With r2SCAN + SOC, we obtain for Fe2Rh (P-3m1) an orbital moment per Rh atom (M ∥ c) of 0.064 μB and an orbital magnetic moment of rhodium with spins along the a axis of 0.063 μB.